First-principles data

HSE06 hybrid DFT gives the H-B pair (H_i–B_Si) in beta-trisilicon tetranitride (net spin 1 μB at charge -1 and 0 μB at charge -2, in a metastable form at charge -1) (remark: it has rearranged away from the named sites; one charge is never the lowest (negative U); the pair isn't bound at some charges) a mass-weighted lattice relaxation ΔQ between the -1 and -2 charge states of 1.00 amu^½ Å and a largest atomic displacement between the -1 and -2 charge states of 0.10 angstrom. HISS gives a Be substitutional on Si (Be_Si) in 4H-carborundum [P63mc] (on the hexagonal site of Si, net spin 2 μB at charge 0 and 1 μB at charge -1) (remark: the spin is unsure) a mass-weighted lattice relaxation ΔQ between the 0 and -1 charge states of 1.17 amu^½ Å and a largest atomic displacement between the 0 and -1 charge states of 0.26 angstrom. HSE06 hybrid DFT predicts that a Zn substitutional on La (Zn_La) in hexagonal lanthanum sesquioxide (net spin 1 μB at charge -2 and 0 μB at charge -3) (remark: one charge is never the lowest (negative U)) has a mass-weighted lattice relaxation ΔQ between the -2 and -3 charge states of 5.09 amu^½ Å and a largest atomic displacement between the -2 and -3 charge states of 0.47 angstrom. HISS gives a substitutional Re atom (Re_Si) in elemental silicon (net spin 2 μB at charge +1 and 1 μB at charge 0) a mass-weighted lattice relaxation ΔQ between the +1 and 0 charge states of 0.63 amu^½ Å and a largest atomic displacement between the +1 and 0 charge states of 0.04 angstrom.